Q: What does vdW-DF-cx give for NaBrCl2 (No. 166)?
A: The m_h* (harmonic average over directions) is 1.525 m_0.